formula  functional  d_Mg-C (central atom-ligand bond) [Å]  d_Mg-Cl (central atom-ligand bond) [Å]  IAO charge on the central Mg [e]  q_Bader(Mg), central atom [e]
gaseous Mg(iPr)Cl  PBE0-D3(BJ)  2.099  2.196  1.44  1.58